Computed values

HSE06 gives BiSbO4 (space group P-1) a computed band gap of 3.45 eV.

r2SCAN gives Mg2Zn2CrN4S (space group C2) a computed band gap of 1.46 eV.

HSE06 predicts that RbBiO3 (space group C2/m, No. 12) has a computed band gap of 2.63 eV.

HSE06 predicts that CaGeN2 (space group I-42d) has a computed band gap of 4.09 eV.

r2SCAN predicts that Cu8HfTa7O24 (space group P2, No. 3) has a computed band gap of 0.00 eV.

HSE06 with spin-orbit coupling predicts that Li13InNb14O28 (space group R3, No. 146) has a computed band gap of 1.83 eV.

r2SCAN gives CuBe (space group P213) a computed band gap of 0.00 eV.

HSE06 predicts that NaSr4GdAg6(AsO4)6 (space group P-1, No. 2) has a computed band gap of 3.07 eV.

r2SCAN predicts that Ni4Pt4Cu6Sb5 (space group I-4, No. 82) has a computed band gap of 0.00 eV.

HSE06 gives RbMgAlP2 (space group P2/c) a computed band gap of 2.29 eV.

HSE06 predicts that Li2Mg2O3 (space group R-3m, No. 166) has a computed band gap of 6.66 eV.

HSEsol predicts that BeSi4O9 (space group C2, No. 5) has a computed band gap of 7.55 eV.

r2SCAN gives Mo3CH3 (space group P3m1, No. 156) a computed band gap of 0.00 eV.

HSE06 predicts that ZnTe2O6 (space group Pbcn, No. 60) has a computed band gap of 4.10 eV.

HSE06 predicts that Y11W12SiO48 (space group P1, No. 1) has a computed band gap of 1.24 eV.

HSE06 gives ZnBeGe2N4 (space group Pc) a computed band gap of 3.99 eV.

HSE06 predicts that lutetium hafnate (Lu2Hf2O7) (space group Cm, No. 8) has a computed band gap of 5.39 eV.

HSE06 predicts that NaSr5GdMg5O12 (space group P21/m) has a computed band gap of 4.25 eV.

r²SCAN+rVV10 predicts that NaTa7Ge7Sb7 (space group P4/nmm, No. 129) has a computed band gap of 0.00 eV.

HSE06 predicts that KAlTeSe (space group C2/c, No. 15) has a computed band gap of 3.37 eV.

r²SCAN+rVV10 gives CsBa2AgHg2Te2Se2F2 (space group Cm) a computed band gap of 1.53 eV.

r²SCAN+rVV10 predicts that Ac3AuSiSe7 (space group P63) has a computed band gap of 2.06 eV.

r²SCAN+U+rVV10 gives FeReO5 (space group C2/c, No. 15) a computed band gap of 1.81 eV.

HSE06 gives Na7Mg8CdOF23 (space group P1, No. 1) a computed band gap of 5.06 eV.

r²SCAN+rVV10 predicts that Sn3O4F4 (space group P-4m2, No. 115) has a computed band gap of 2.52 eV.

HSE06 predicts that pyrochlore holmium titanate (remark: 4f levels left out) has a computed band gap of 4.54 eV.

HSE06 predicts that potassium bismuthate (KBiO3) (space group P6322, No. 182) has a computed band gap of 2.78 eV. Experimentally, KBiO3 (phase not stated) has a band gap of 2.04 eV.

HSE06 predicts that CsLa2PS2 (space group P63/mmc, No. 194) has a computed band gap of 1.73 eV.

r²SCAN+U gives Pb2ThO4 (space group P42/mbc, No. 135) a computed band gap of 3.12 eV.

HSE06+D3 gives In(OH)S (space group Cmc21, No. 36) a computed band gap of 1.87 eV.

r2SCAN predicts that FeSi-type RhSn has a computed band gap of 0.00 eV.

r²SCAN+rVV10 predicts that BaCuInS3 (space group Pna21) has a computed band gap of 1.24 eV.